ordered K0.5Rb1.5Pd3Te4 [C2] by PBE => Rb–neighbour distance averaged over the 15 closest atoms 3.991 Å, K–neighbour distance averaged over the 15 closest atoms 3.960 Å